DFT results

1. I4/mmm Pt2Si(112) with one adsorbed N atom per cell, 137 Å² surface cell: r²SCAN + Boltzmann transport (remark: this method missed its lab check on pure metals) diffuseness 1 - p of electron scattering (share of drift momentum lost, 0 if specular) 0.853, added resistivity times thickness per surface of a thick film (averaged over current directions) 25.59 μΩ cm nm, added resistivity times thickness per surface of a thick film (current along [11-1]) 20.42 μΩ cm nm, added resistivity times thickness per surface of a thick film (current along [1-10]) 30.77 μΩ cm nm, diffuse-scattering cross-section per defect 8.8 Å², rise in resistivity times thickness over the clean surface's, scaled to one defect per nm² 2.65 μΩ cm nm
2. a 3-atom Ru cluster on W(110), lowest heaped or upright form: r²SCAN+rVV10 shortest Ru-Ru distance within the cluster 2.38 Å, shortest distance to a surface W atom 2.44 Å, net Bader charge on the cluster -0.99 e, net Hirshfeld spin moment on the cluster 2.8 μB, adhesion energy against the free cluster frozen in this shape (positive if bound) 10.11 eV
3. reaction Mo((CH3)3CN)2(N(CH3)2)(NH3)* → Mo((CH3)3CN)2(N(CH3)2)(NH2)* + H* on Mo/N-terminated β-Mo2N(001): r²SCAN+rVV10//rev-vdW-DF2 (remark: this method puts whole depositions too far uphill; the program warned about an electronic state) reaction energy (each species adsorbed separately) -1.53 eV
4. ZnMe2 adsorbed on fluorinated bixbyite In2O3(111), with 10.1 F per nm², coverage 0.56 per nm², intact: rev-vdW-DF2//r²SCAN+rVV10 (remark: not checked against measurements; its spin isn't that in which it was relaxed; the gap nearly closes, so it's sensitive to the cell and method; one of several forms of this termination; at best metastable, as a reacted form is lower in r2SCAN+rVV10) adsorption energy (negative if bound) -0.88 eV
5. NH$_{3}$ on unpassivated, bare Cu(111), coverage 1.14 per nm², intact: vdW-DF2 shortest bond from adsorbate N to surface Cu 2.21 Å
6. alpha-Si$_{3}$N$_{4}$, B$_{\mathrm{N}}$, on the 2a site with 3 Si neighbours at a mean 1.73 Å: r²SCAN with HSE06 band edges lowest stable charge -2 e
7. a-InGaZnO (In:Ga:Zn = 1:1:4), In atom (with a share of the trapped electrons; neighbours O at 2.10, 2.12, 2.13, 2.28 and 2.44 Å; nearest metal In at 3.20 Å; 2.17 Å from the defect) at an O vacancy (charge 0; the missing O was bonded to 2 In and 2 Zn; nearest metals In at 1.8 Å, In at 2.2 Å, Zn at 2.4 Å, Zn at 3.0 Å and Zn at 3.4 Å): r2SCAN (remark: a learned potential made the glass; it may ionize in a larger cell) gain of s electrons in the atom's sphere (relative to the same atom without the defect) 0.05
8. Al substituting for Si at the coincidence interface of Si-terminated CoSi2(111) with Si-terminated 3C-SiC(111), substituting on the most compressed Si site, one solute atom per 1.10 nm², matched at 9:13 surface cells, rotated by 13.9°, SiC strained by 1.5% and 1.5%: r2SCAN (remark: not checked against measurements; an idealized interface, with no sites tried inside the SiC) segregation energy from a substitutional site in bulk CoSi2 (negative if bound) 0.02 eV
9. an O vacancy in amorphous In-Ga-Zn oxide (In:Ga:Zn = 3:1:2), 168-atom sample no. 5, Fermi level at the conduction band minimum, against ½O2: HISS (remark: a learned potential made the glass; not checked against measurements; the highest saddle's energy is only estimated) lowest formation energy plus long-range migration barrier (charge +2) 4.15 eV
10. HfZrO$_{4}$ (Pc), Sr$_{\mathrm{Hf}}$, an ordered alloy, in its lowest form at each charge: r2SCAN (remark: not checked against measurements) relaxation volume (charge 0) 14.8 Å³, slope of the formation energy with tensile biaxial strain in the (001) plane (charge 0) -195 meV/%, slope of the formation energy with tensile strain under uniaxial stress along [100] (charge 0) -85 meV/%
11. TiAl (P4/mmm), free-standing 0.23 nm thick (111) film, indices of the four-atom cell, 1 atomic layer, 300 K, current along [1-10]: RPBE on rescaled r²SCAN geometries (remark: not checked against measurements) ballistic conductance per width (Fermi level shifted by -0.2 eV) 3.57 G₀/nm, ballistic conductance per width (Fermi level shifted by -0.1 eV) 3.78 G₀/nm, ballistic conductance per width (Fermi level shifted by +0.1 eV) 4.42 G₀/nm, ballistic conductance per width (Fermi level shifted by +0.2 eV) 4.92 G₀/nm
12. ScAl7N8 (Cm), As on Sc's site, an ordered alloy, with the pure elements as reservoirs: r²SCAN with HSE06 band edges (remark: not checked against measurements) formation energy with Fermi level in mid gap 4.66 eV, most stable charge with Fermi level in mid gap 2 e
13. C (Fd-3m), (O$_{\mathrm{C}}$–V$_{\mathrm{C}}$) defect complex, charge -1, spin 3/2, about Cs symmetry, nucleus: C with 4 C at 1.53 to 1.55 Å, 2.34 Å from the atom with the most spin, mean of 2 alike: DD-PBE0 on HSE06 geometries (remark: the ground state is unsure) isotropic ¹³C hyperfine coupling a 13.8 MHz, axial ¹³C hyperfine coupling b (A∥ = a + 2b) 1.42 MHz, net spin on the atom (in its Voronoi cell) 0.036 electrons
14. bare Si(100) in the p(2×2) buckled-dimer reconstruction, surface Si atom (bonded to 3 Si, and to Cl of the adsorbate; 0.4 Å below the adsorbate-free surface's top heavy atom; one of 2 alike) beside intact adsorbed AlMeCl2, coverage 0.85 per nm²: r²SCAN+rVV10 (remark: at best metastable, as a reacted form is lower) shortest bond length Si-Si 2.36 Å, longest bond length Si-Si 2.40 Å, bond length Si-Cl (to the adsorbate) 2.36 Å
15. interstitial F in amorphous In-Zn-O with an In/Zn atomic ratio of 1/3, at a site where it rests at charge -1 as a fluoride ion, with F bonded to Zn at 2.09 Å, Zn at 2.10 Å, Zn at 2.21 Å, Fermi level at the conduction band minimum, against ½F2: HSE06 (relaxed in HSE06) (remark: a learned potential made the glass; not checked against measurements; one site in one model) formation energy (charge -1) -2.78 eV
16. SiC (P6$_{3}$mc), Sn on Si's site at the single Shockley stacking fault (4,2) on (0001), 6H polytype, Zhdanov numbers counted towards the Si face, charge 0: r2SCAN Bader charge of Sn (on the site nearest the fault plane) 1.61 e, distance from Sn to its nearest atom (on the site nearest the fault plane) 2.086 Å, Bader charge of Sn (far from the fault) 1.60 e, distance from Sn to its nearest atom (far from the fault) 2.088 Å, relaxation volume (far from the fault) 9.7 Å³
17. Si–C bond scission by water in the low-k SiOCH cluster model SiF$_{3}$–CH$_{3}$ under aqueous conditions, 3 further explicit waters, in pure water, associative path: B3LYP-D4/C-PCM (remark: this method missed its lab check) Gibbs energy rise at 25 °C (between the two points that set ωB97M-V's barrier) 157.4 kJ/mol
18. gas-phase reaction Te(SiH3)2 → Te(SiH3) + SiH3: PBE0-D3(BJ) (remark: spin-orbit coupling is treated only roughly) bond dissociation enthalpy at 298 K 261.6 kJ/mol, reaction entropy at 298 K and 1 bar 149 J/(mol K)
19. Rh (fcc) sigma-9 (221)[1-10] symmetric tilt boundary containing Cu, one solute atom per 0.87 nm²: RPBE (remark: the same calculation in r2SCAN missed its lab check) segregation energy from a substitutional site in bulk Rh (negative if bound) (most stable site) -0.11 eV
20. surface reaction TiCl$_{3}$(a) → TiCl$_{2}$(a) + Cl(a) on the Si termination of TiSi(210) (unit cell axes b < c < a): harmonic transition-state theory on optB88-vdW//rev-vdW-DF2 (remark: the same calculation in rev-vdW-DF2 missed its lab check on barriers) log10 of the forward rate constant in s⁻¹ (200 °C) 5.9, log10 of the forward rate constant in s⁻¹ (300 °C) 7.1, log10 of the forward rate constant in s⁻¹ (400 °C) 8.0, log10 of the backward rate constant in s⁻¹ (300 °C, per site at unit coverages) 10.3
21. dissociation of adsorbed CH$_{3}$CHO into adsorbed CH$_{2}$CHO and H on Mo(110): rev-vdW-DF2 (remark: this method missed its lab check) activation barrier from the adsorbed reactant 0.31 eV, energy of the transition state relative to the gas-phase reactant -1.82 eV
22. LuRuGe (Pnma), r2SCAN structure, axes b < a < c: r²SCAN + SOC ballistic conductance per area (across the (111) plane) 0.553 ×10¹⁵ S/m²
23. amorphous Ga$_{2}$O$_{3}$ (a-Ga$_{2}$O$_{3}$), Ga atom (neighbours O at 1.82, 1.86, 1.92, 1.99 and 2.21 Å; nearest metal Ga at 3.09 Å; 4.5 Å from the defect) at an O vacancy (charge +1; the missing O was bonded to 3 Ga; nearest metals Ga at 1.8 Å, Ga at 1.8 Å, Ga at 2.8 Å, Ga at 3.1 Å and Ga at 3.6 Å): LAK on r²SCAN geometries (remark: not checked against measurements; a learned potential made the glass; the isotropic part lacks core polarization; this form is never the stable one in HSE06) isotropic ⁶⁹Ga hyperfine coupling 78.5 MHz, principal ⁶⁹Ga hyperfine value (smallest in size) 75.6 MHz, principal ⁶⁹Ga hyperfine value (middle in size) 75.8 MHz, principal ⁶⁹Ga hyperfine value (largest in size) 84.1 MHz
24. La$_{3}$HfBi$_{5}$ (P6$_{3}$/mcm), r2SCAN structure: r²SCAN + SOC + Boltzmann transport with a constant relaxation time (remark: the same calculation in r2SCAN missed its lab check on Hall coefficients for a constant mean free path; without dispersion, so weakly bound layers or chains may lie too far apart; so anisotropic that a polycrystal's value can lie far from the mean) ordinary weak-field Hall coefficient at 295 K (negative if electron-like) (field along a) 5.65 ×10⁻¹⁰ m³/C, ordinary weak-field Hall coefficient at 295 K (negative if electron-like) (field along c) 42.3 ×10⁻¹⁰ m³/C, ordinary weak-field Hall coefficient at 295 K (negative if electron-like) (averaged over directions) 17.9 ×10⁻¹⁰ m³/C
25. α-quartz SiO$_{2}$ (P3$_{2}$21), Na$_{\mathrm{i}}$, charge 0, spin 1/2, about C1 symmetry, nucleus: O with 2 Si at 1.60 to 1.61 Å, 3.73 Å from the atom with the most spin: DD-PBE0 on HSE06 geometries (remark: this charge is never the stable one) isotropic ¹⁷O hyperfine coupling a -10.2 MHz, axial ¹⁷O hyperfine coupling b (A∥ = a + 2b) -1.03 MHz, quadrupole coupling eQVzz/h of ¹⁷O -5.63 MHz, net spin on the atom (in its Voronoi cell) 0.027 electrons
26. Pd$_{2}$Si (P-62m), Pd$_{\mathrm{i}}$: RPBE + defect scattering theory (remark: not checked against measurements; the crystal distorts easily, so it may depend on the cell; a host atom left its site as it relaxed; may depend on the cell's size; another form has nearly the same energy) residual resistivity in the dilute limit (averaged over directions) 46.2 μΩ cm per at.%
27. Lu-substituted wurtzite AlN (16.7% cation-site substitution), stress-free, one quasi-random Al40Lu8N48 cell: r2SCAN (remark: the same calculation in r2SCAN+rVV10 missed its lab check) optical permittivity perpendicular to c 4.61, optical permittivity along c 4.79
28. gas-phase abstraction reaction of RhCl3 with SiH3 to give RhCl2 and SiH3Cl: transition-state theory with Eckart tunneling on PBE0-D3(BJ)//ωB97X-D3(BJ) (remark: not checked against measurements; in ωB97M-V at 300 °C it's limited by collisions, so only an upper bound; a ground state's spin is unsure; needs a change of spin, so may be far slower; overstated, as the saddle lies below the reactants) log10 of the rate constant in cm³ molecule⁻¹ s⁻¹ (100 °C, doublet path, high-pressure limit) -9.4, log10 of the rate constant in cm³ molecule⁻¹ s⁻¹ (200 °C, doublet path, high-pressure limit) -9.3, log10 of the rate constant in cm³ molecule⁻¹ s⁻¹ (300 °C, doublet path, high-pressure limit) -9.3, log10 of the rate constant in cm³ molecule⁻¹ s⁻¹ (400 °C, doublet path, high-pressure limit) -9.2
29. sodium–arsenic neutral-atom pair in isolation, lowest electronic state found, relative to the separate atoms: scalar-relativistic ωB97M-V (remark: not checked against measurements) interaction energy (1.1 Å apart) 38.07 eV, interaction energy (1.2 Å apart) 25.62 eV, interaction energy (1.3 Å apart) 17.73 eV, interaction energy (1.4 Å apart) 12.52 eV, interaction energy (1.5 Å apart) 8.962 eV, interaction energy (1.6 Å apart) 6.477 eV
30. a free-standing (011) film of 8 cation layers cut from polar orthorhombic (Pca21) ZrO2, polar axis c, with 1 × (O added as a peroxide) on each face per 38 Å² cell, faces named by its polarization as cut: r²SCAN+rVV10 (remark: not checked against measurements; the film left that phase as it relaxed, and what it became depends on the search) effective coordination number in cation layer 7 (counted from the polarization's positive face) 6.9, effective coordination number in cation layer 8 (counted from the polarization's positive face) 5.8
31. RhAl (Pm-3m), Rh on Al's site paired with one Al vacancy: r2SCAN (remark: this method missed its lab check on diffusion in compounds) effective formation energy (stoichiometric crystal at 300 °C) 3.60 eV
32. β-Ga$_{2}$O$_{3}$ (C2/m) with substitutional W_Ga at a concentration of 1.6×10²¹ cm⁻³ (4.17% of Ga sites), periodic array of neutral dopants, site beside 6 O, at the undoped r2SCAN lattice, site symmetry m, no spin-orbit coupling: HSE06 on r²SCAN geometries (remark: not checked against measurements) share of the conduction band edge on W 2.8 %, spin splitting of the conduction band edge (minority minus majority) 0.009 eV